DFT results

Pb2ZnO2I2 [C2/m], lattice fixed to that of Pb2CdO2I2 by GW (G0W0 from r²SCAN) → calculated minimum direct band gap 3.165 eV
ordered Ga0.5Al0.5N [Cm] by DFT-HSE06 → calculated minimum direct band gap 4.279 eV